Simulation summary

monoclinic HfO2 [P21/c], S on O's site next to interstitial H, in its lowest form at each charge by DD-r2SCAN (remark: not checked against measurements) → relaxation volume at charge -1, Fermi level at the top of the valence band 7.0 Å^3, Ω$_{rel}$ for q = -1 with E$_F$ at the conduction-band minimum 5.7 Å^3, biaxial strain coefficient of the formation energy ((001) plane, tensile strain positive) in charge state -1, Fermi energy at the valence-band maximum -306 meV/%, strain coefficient of the formation energy for uniaxial stress along [100], tension positive, charge state q = -1, E$_F$ = VBM -100 meV/%
sapphire (Al$_2$O$_3$), N$_\text{O}$–Ge$_\text{Al}$ pair, in its lowest form at each charge by DFT (r2SCAN) (remark: not checked against measurements) → relaxation volume at charge +1, Fermi level at the top of the valence band 3.9 Å^3, Ω$_{rel}$ for q = +1 with E$_F$ at the conduction-band minimum 11.9 Å^3
4H-SiC, C$_\text{i}$–C$_\text{i}$ pair, in its lowest form at each charge by DFT (r2SCAN) (remark: not checked against measurements) → relaxation volume at charge +2, Fermi level at the top of the valence band 19.8 Å^3, Ω$_{rel}$ for q = +2 with E$_F$ at the conduction-band minimum 20.5 Å^3, biaxial strain coefficient of the formation energy ((001) plane, tensile strain positive) in charge state +2, Fermi energy at the valence-band maximum -773 meV/%, dE_f/dε for uniaxial stress ∥ [100] (ε > 0 in tension, q = +2, E$_F$ = E$_{VBM}$, min. over orientations) -414 meV/%, maximum strain derivative of the defect formation energy over orientations, uniaxial tension along [100], charge state +2, Fermi level at the VBM -98 meV/%
wurtzite GaN [P6$_3$mc], Ge$_\text{Ga}$–Ca$_\text{Ga}$ pair, in its lowest form at each charge by DD-r2SCAN (remark: not checked against measurements) → relaxation volume ΔV$_{rel}$ of the 0 charge state 9.7 Å^3, dE_f/dε for biaxial strain in the (001) plane, tension positive, q = 0 -214 meV/%, dE_f/dε (uniaxial stress ∥ [100], tensile ε > 0, q = 0) -72 meV/%